Computed values

## Hf3Nb2C3N2 (I4/mmm), (001) surface, 11.3 Å film
HSE06 results
DOS within ~0.2 eV of E_F: 0.276 states/eV per atom

## hexagonal TaWGe (P6̄2m, No. 189)
PBEsol results
DOS within ~0.2 eV of E_F: 0.338 states/eV per atom
Hill shear modulus: 111.7 GPa
polycrystalline Young's modulus (Hill): 290.9 GPa
second-order elastic constant C11: 389.1 GPa
second-order elastic constant C12: 179.7 GPa
second-order elastic constant C13: 184.8 GPa

## NpAsS (P4/nmm), (100) surface, 9.5 Å film
PBEsol+D3(BJ) results
DOS within ~0.2 eV of E_F: 1.863 states/eV per atom
spin polarisation of the electronic states near the Fermi level: 96.03 %
largest local spin magnetic moment μ_spin: 3.314 μ_B

## Ru₂PtAl₃, slab cut parallel to the (101) plane, ≈11-Å-thick layer, film plane {310} in the underlying cubic frame, outermost Al exchanged for Si
HSE06 results
DOS within ~0.2 eV of E_F: 0.295 states/eV per atom

## tetragonal TiRuPtAl (P4mm, No. 99)
HSE06 results
DOS within ~0.2 eV of E_F: 0.282 states/eV per atom
average Fermi velocity: 4.737 10⁵ m/s

## PtCu₂, slab cut parallel to the (001) plane, approximately 11 Å thick, with Ag on the outermost Cu sites
HSE06 results
remark: doubtful
DOS within ~0.2 eV of E_F: 0.313 states/eV per atom

## monoclinic TaV₂N(010) surface (C2/m, No. 12), 4.4 Å slab
PBEsol results
DOS within ~0.2 eV of E_F: 1.080 states/eV per atom

## HfTi₂O, slab cut parallel to the (100) plane, approximately 9 Å thick, indexed in the ordered unit cell, with Mo on the outermost Ti sites
HSEsol+SOC results
DOS within ~0.2 eV of E_F: 0.440 states/eV per atom